Computed values

Task: estimate the harmonic transition-state theory on optB88-vdW//rev-vdW-DF2 result for the elementary step Mo(CH2CHCH2)4* + O* ⟶ Mo(CH2CHCH2)3(CH2CHCH)* + OH* on O-precovered Mo(110) at 9.1 O per nm² (slab cell with a surface area of 1.75 nm²) (remark: the same calculation in rev-vdW-DF2 missed its lab check on clean surfaces' barriers; may be too fast, as any rise to the separated fragments isn't counted).
Answer: lg(k_f/s⁻¹) at 200 °C, site-normalised, unit coverages -1.7, lg(k_f/s⁻¹) at 300 °C, site-normalised, unit coverages 0.9 and lg(k_f/s⁻¹) at 400 °C, site-normalised, unit coverages 2.8

Task: estimate the harmonic transition-state theory on r2SCAN+rVV10//rev-vdW-DF2 result for the reaction Ru(C2H5)Cp(CO)2* → RuCp(CO)2* + C2H5* on Ru(10-15) precovered with 8.9 CO per nm² (slab cell with a surface area of 1.69 nm²) (remark: the same calculation in rev-vdW-DF2 missed its lab check on clean surfaces' barriers; the barrier may be far too high, as the path may not begin at the reactant's lowest pose; may be too fast, as any rise to the separated fragments isn't counted).
Answer: log10(k_f/s⁻¹) at 200 °C 3.8, log10(k_f/s⁻¹) at 300 °C 5.6 and log10(k_f/s⁻¹) at 400 °C 6.9

Task: estimate the harmonic transition-state theory on RPBE//rev-vdW-DF2 result for the conversion of adsorbed CH2CCH(CH2)O and adsorbed oxygen into adsorbed CH2CH(O)CCH and adsorbed OH on Ir(100).
Answer: lg(k_f/s⁻¹) at 200 °C, site-normalised, unit coverages 4.6, lg(k_f/s⁻¹) at 300 °C, site-normalised, unit coverages 6.0, lg(k_f/s⁻¹) at 400 °C, site-normalised, unit coverages 7.0 and log10 of the reverse rate constant in s⁻¹ at 300 °C, per site at unit coverages 4.0

Task: estimate the harmonic transition-state theory on optB88-vdW//rev-vdW-DF2 result for the surface reaction CH3CH2CH3_ads → CH3CH2CH2_ads + H_ads on single-crystal Rh(100) (remark: the same calculation in rev-vdW-DF2 missed its lab check on barriers).
Answer: log10(k_f/s⁻¹) at 200 °C 7.5, log10(k_f/s⁻¹) at 300 °C 8.3, log10(k_f/s⁻¹) at 400 °C 8.9, log10 of the reverse rate constant in s⁻¹ at 300 °C, per site at unit coverages 8.4 and log₁₀ of the surface reaction probability per collision from the gas phase at 300 °C -2.4

Q: What does harmonic transition-state theory on optB88-vdW//rev-vdW-DF2 give for Ru(CH3)F4(a) → RuF4(a) + CH3(a), RuAl(110), Al/Ru termination (remark: the same calculation in rev-vdW-DF2 missed its lab check on barriers; the barrier may be far too high, as the top wasn't joined to the reactant; no saddle, as the path falls straight to the products)?
A: The log10(k_f/s⁻¹) at 200 °C is 5.8, the log10(k_f/s⁻¹) at 300 °C is 6.9, the log10(k_f/s⁻¹) at 400 °C is 7.7 and the log10 of the reverse rate constant in s⁻¹ at 300 °C, per site at unit coverages is 3.8.

Task: estimate the harmonic transition-state theory on optB88-vdW//rev-vdW-DF2 result for the reaction HCO* → CH* + O* on Hf/N-terminated HfN(100) (remark: the same calculation in rev-vdW-DF2 missed its lab check on barriers).
Answer: log10(k_f/s⁻¹) at 200 °C -1.6, log10(k_f/s⁻¹) at 300 °C 0.9, log10(k_f/s⁻¹) at 400 °C 2.6 and log10 of the reverse rate constant in s⁻¹ at 300 °C, per site at unit coverages 0.2